monoclinic Cs5CoCl4F4 [Pm, No. 6]
functional: r2SCAN
ρ: 3.68 g/cm^3
energy above the convex hull of competing phases: 45 meV per atom
cohesive energy per atom: 3.53 eV/atom

tetragonal Ca5Ir2N6 [I4/mmm, No. 139]
functional: PBE
ρ: 5.44 g/cm^3
energy above the convex hull of competing phases: 28 meV per atom
cohesive energy per atom: 4.89 eV/atom
density of states at the Fermi level: 0.63 per eV per atom

LaPdO3 [R-3]
functional: r2SCAN
ρ: 6.83 g/cm^3
energy above the convex hull of competing phases: 310 meV per atom
cohesive energy per atom: 5.19 eV/atom
density of states at the Fermi level: 0.06 per eV per atom

monoclinic Ga4(BO3)3F3 [P2, No. 3]
functional: r2SCAN
ρ: 5.00 g/cm^3
energy above the convex hull of competing phases: 31 meV per atom
cohesive energy per atom: 5.51 eV/atom